First-principles data

LDA on r2SCAN+rVV10 geometries predicts that a freestanding (110)-oriented rutile TiO2 (P42/mnm) film 6 cation layers thick (2×1 cell, bare, doped with 1 Ca for Ti and 1 O vacancy per 38 Å² cell, dopants in the second cation layer) (remark: the same calculation in r2SCAN+rVV10 missed its lab check; includes a move of the O vacancy to the surface) has a segregation energy from the film's middle (negative if favorable) of 0.184 eV per Ca.
one-shot HSE06 on r2SCAN+rVV10 orbitals and geometries gives a slab model of the monoclinic ZrO2 (-111) surface (P21/c, free-standing, 6 cation layers) (bare, doped with 1 Ca for Zr and 1 O vacancy per 44 Å² cell, dopants in the second cation layer) (remark: the same calculation in r2SCAN+rVV10 missed its lab check; includes a move of the O vacancy to the surface) a segregation energy from the film's middle (negative if favorable) of -0.947 eV per Ca.